Simulation summary

Task: estimate the HSE06-D3(BJ)//r2SCAN+rVV10 result for the reaction O-SiH3* + tBuOH → O-SiH2(OtBu)* + H2 (co-reactant's ligand exchange; following O-H* + SiH3(NiPr2) → O-SiH3* + HNiPr2; the grafted Si is bonded to one O of the surface) on hydroxylated α-cristobalite SiO2(101) (single silanols, 4.9 OH/nm²) (calculated in a cell of 1.63 square nanometers) (remark: r2SCAN+rVV10 missed its lab check on barriers; a higher saddle may lie on the way).
Answer: activation barrier (from the adsorbed state) 1.64 eV, transition-state energy (relative to the separated reactants) 0.68 eV and reverse barrier (from the adsorbed products) 2.00 eV

Task: estimate the ωB97M-V//r2SCAN+rVV10 result for the reaction Ge-H* + BCl3 → Ge-Cl* + BHCl2 (ligand's swap with surface hydrogen) on Ge(100)-(2×1):H, one H per surface dimer atom (cell cross-section 1.28 nm² parallel to the surface) (remark: not checked against measurements).
Answer: activation barrier (from the adsorbed state) 0.48 eV, transition-state energy (relative to the separated reactants) 0.23 eV, reverse barrier (from the adsorbed products) 0.68 eV and overall barrier (largest rise from any state to a later one, desorption included) 0.48 eV